Mg2NiO2S2 (space group Cmmm, No. 65)
functional: r2SCAN meta-GGA
net spin moment: 0.16 μB/atom

Ce-Ga compound CeGa2 (space group P6/mmm, No. 191), (11-20) face, 6.3 Å thin film
functional: HSE06 hybrid DFT
net spin moment: 0.45 μB/atom

Sr3FeSn2O9 (space group P-3m1)
functional: r²SCAN+rVV10
net spin moment: 0.27 μB/atom

GdPdTl (space group P-62m), (10-10) surface, 20.0 Å film
functional: HISS
net spin moment: 2.47 μB/atom